{"formula": "monoclinic Al4S2Se3Te", "sg": "Pm", "xc": "HSE06+D3(BJ)", "calculated minimum direct band gap [eV]": 1.194, "50th-percentile optical transition energy [eV]": 5.602}
{"formula": "orthorhombic intermetallic Hf2NbIn", "sg": "Cmcm", "xc": "r²SCAN", "electronic DOS in a window of about ±0.2 eV centered on the Fermi energy [states/eV per atom]": 0.849, "modulus of rigidity (Hill average) [GPa]": 50.19, "Young's modulus E in the Hill approximation [GPa]": 132.4, "ν_H": 0.319, "polycrystalline longitudinal elastic wave velocity v_l [km s⁻¹]": 4.077, "polycrystalline transverse sound velocity [km s⁻¹]": 2.101}